{"formula": "ScZr2Sn", "sg": "Cmcm", "case": "(221) surface", "xc": "DFT (r2SCAN)", "surface energy [J/m²]": 1.5}